Simulation summary

TaNbPt2S6Se2 [Cm] by rVV10 => smallest first-neighbour distance of niobium 2.379 Å, maximum distance from Nb to its first-shell neighbors 3.049 Å
BaSrLa4Mg2O10 [I422] by r²SCAN => low-frequency dielectric constant 55.7
LiNbO3-type zinc metatitanate, uniaxially strained by +1.6% along [11̄00], zero transverse strain by PET-MAD-S 1.6 (machine-learned potential) => elastic strain energy 2.656 meV atom⁻¹, uniaxial normal stress (compression negative) 5.000 GPa
Cd2SnZn2Te5 [Imm2] by PBEsol => CBM effective mass 0.23 m_0
Ir₇Ru [P6̄m2] by PBEsol => mean atomic volume 14.0 Å³ per atom
NaPbIrH₆ [F4̄3m] by SevenNet-0 (machine-learned potential) => ΔE_f -0.24 eV atom⁻¹
Ba4SbICl4 [Cm] by HSE06 => CBM effective mass 0.83 m_0
In₄NAs₂P [R3m] by PBEsol => D(E) averaged from about 0.2 eV below to about 0.2 eV above E_F 0.112 states/eV per atom, Voigt–Reuss–Hill shear modulus 25.53 GPa, VRH-averaged elastic modulus E 67.86 GPa, stiffness matrix element C11 100.2 GPa, stiffness matrix element C12 48.29 GPa, stiffness matrix element C13 43.21 GPa
CsAgF6 [R-3m], at 1.5 GPa by LDA => average high-frequency dielectric constant 3.053, zero-frequency electronic refractive index (directional average) 1.747, optical anisotropy Δn (n_e − n_o) -0.073
CV₂ [P3̄m1], [0001]–[11̄00] shear strain: +5.4% by GFN1-xTB (tight binding) => elastic strain energy 4.378 meV atom⁻¹, σ_shear 2.392 GPa
CsZnTlF₄ [I4mm] by optB88-vdW => mean atomic volume 18.3 Å³ per atom
Cs₂GeF₂Cl₄ [I4/mmm], +3% biaxial strain parallel to (001), zero out-of-plane strain by r²SCAN => average high-frequency dielectric constant 2.349, zero-frequency electronic refractive index (directional average) 1.533, optical anisotropy Δn (n_e − n_o) -0.057